DFT results

triclinic MnGa$_{2}$S$_{3}$Te (P1), neutral Ga$_{Te}$, 35 atoms per supercell, pure elements as reference by MACE-MPA-0 (machine-learned potential) => ΔE$_{f}$ 1.6 eV
rhombohedral Fe-Ni compound Fe$_{3}$Ni (R$\bar{3}$m), (0001) surface, 4.0 Å thick layer by PBEsol+DMFT => largest persistent d-electron local moment in the paramagnet 2.753 μB, largest unscreened (instantaneous) d-shell local moment 2.890 μB
orthorhombic V-Fe-Sn-Pb compound VFe$_{2}$SnPb$_{2}$ (Amm2) by r²SCAN => calculated density 9.464 g/cm^3, mean nearest-neighbour distance 2.710 Å, length of lattice vector a 4.566 Å, cell parameter along the b axis 5.426 Å, length of lattice vector c 9.854 Å, average distance between Sn and its 6 nearest neighbours 2.768 Å
Mg2CuInS4 (I-42m), Mn substituting for Cu, 1 in 4 by PBEsol+SOC (remark: doubtful: the moment doesn't fit the electron count, so bands are partly filled on this k-mesh) => total spin magnetic moment of the cell 4.386 μB, largest on-site spin moment 3.963 μB, maximum absolute site-resolved orbital moment m$_{orb}$ 0.006 μB
hexagonal perovskite Ba$_{5}$Ta$_{4}$O$_{15}$, Si$_{O}$ (site 3 of 3), substitution level 1/15 by r²SCAN => length of lattice vector a 5.990 Å, length of lattice vector c 12.23 Å, mean distance between the dopant and the closest atom 2.540 Å, change in cell volume per atom 7.302 %
Sc2TeSe (P-6m2) by r²SCAN+SOC (remark: doubtful: it includes the strain energy of another functional's geometry) => enthalpy of formation -1.6 eV/atom
orthorhombic Fe-Pt compound Fe$_{2}$Pt$_{3}$ (Fdd2), neutral Fe$_{Pt}$ (site 1 of 2), 30-atom supercell, Pt-rich conditions by GGA-PBEsol => ΔE$_{f}$ 0.6 eV
rhombohedral yttrium gold oxide YAuO$_{2}$ (R$\bar{3}$m) by HSEsol => theoretical largest spacing between adjacent energy levels near the Fermi level 3.537 eV, theoretical HOMO-LUMO gap 3.537 eV
rhombohedral Mg-Sc-Ag-Zn compound MgSc$_{4}$AgZn$_{2}$ (R$\bar{3}$m) by r²SCAN => density of states within about 0.2 eV of the Fermi energy 0.722 states/eV per atom
orthorhombic RbSrCl3(001) slab (Pnma, orthorhombic), 3.8 Å film by HISS => ionization energy 7.6 eV
tetragonal SrAc$_{2}$S$_{2}$H$_{4}$ (I4/mmm), (100) surface, 6.2 Å thick layer by HSEsol => theoretical E$_{g}$^dir 1.446 eV
orthorhombic ordered Ge$_{0.5}$Si$_{0.5}$C (Ama2), (100) surface, 13.2 Å thick layer by HSE (remark: doubtful: it includes the strain energy of another functional's geometry) => E$_{surf}$ -0.4 J/m²
tetragonal Ni$_{6}$GeTe$_{2}$ (I4mm) by GGA-PBEsol => density of states within about 0.2 eV of the Fermi energy 0.607 states/eV per atom, Hill shear modulus 53.59 GPa, Young's modulus (Voigt–Reuss–Hill average) 142.0 GPa, C$_{11}$ 202.9 GPa, C$_{12}$ 82.52 GPa, C$_{13}$ 114.9 GPa
rhombohedral zinc aluminum telluride Zn$_{3}$Al$_{2}$Te$_{6}$ (R3), neutral V$_{Zn}$, 33 atoms per supercell by r²SCAN => mean radial shift ⟨Δr⟩ of the defect's first neighbours (negative if inward) -0.304 Å, maximum atomic displacement in the host lattice 1.138 Å
hexagonal calcium iridium oxide Ca$_{5}$Ir$_{3}$O$_{12}$ (P$\bar{6}$2m), H$_{O}$ (5-fold site), substitution level 1/24 by HSE (remark: doubtful: the average over energy may be far from the value at the Fermi level itself, and can even change the other way) => density of states within about 0.4 eV of the Fermi energy 0.260 states/eV per atom
CuAu-ordered CuInS$_{2}$, Re$_{In}$, substitution level 1/8 by r²SCAN+rVV10 => energy of substitution 3.0 eV